PBE predicts that the (0001) surface of LiIn2 (space group P-3m1) (14.4 Å film) has a N(E) within ~0.2 eV of EF of 0.392 states/eV per atom.

PBE+D3(BJ) predicts that Ga2CO(11-20) surface (space group #156) (slab thickness = 5.0 Å) (remark: doubtful) has a N(E) within ~0.2 eV of EF of 0.177 states/eV per atom.

LDA gives a (101) film of SrNi2As2 (about 8 Å thick (on the ordered crystal's own axes)) a N(E) within ~0.2 eV of EF of 0.596 states/eV per atom.

LDA gives alpha-tin (space group #227) (remark: doubtful) a N(E) within ~0.2 eV of EF of 0.067 states/eV per atom.

PBEsol gives a (110) film of InTe (about 13 Å thick) a N(E) within ~0.2 eV of EF of 0.491 states/eV per atom.

PBE+D3 gives an isolated sheet of CuSnO2 (space group #99) (2-layer-thick film) (remark: doubtful: the k-mesh, or the interpolation on it, may be too coarse) a N(E) within ~0.2 eV of EF of 0.287 states/eV per atom.

PBE predicts that an isolated sheet of PdTaNbSe6 (space group #8) (1-layer-thick film) has a N(E) within ~0.2 eV of EF of 0.175 states/eV per atom.

vdW-DF2 gives MnP-type nickel monosilicide(110) surface (slab thickness = 4.2 Å) (remark: doubtful) a N(E) within ~0.2 eV of EF of 0.431 states/eV per atom.

PBE predicts that nickel monoaluminide(10-10) surface (space group #166) (slab thickness = 4.7 Å) has a N(E) within ~0.2 eV of EF of 0.699 states/eV per atom.

optB88-vdW predicts that the (010) surface of ZrTiSi2 (space group Pmc21) (5.2 Å film) has a N(E) within ~0.2 eV of EF of 1.221 states/eV per atom.

r²SCAN gives W2Mo(100) surface (space group #12) (slab thickness = 14.3 Å) a N(E) within ~0.2 eV of EF of 0.764 states/eV per atom.

LDA gives an isolated sheet of InVSe4 (space group #31) (2-layer-thick film) a N(E) within ~0.2 eV of EF of 0.515 states/eV per atom.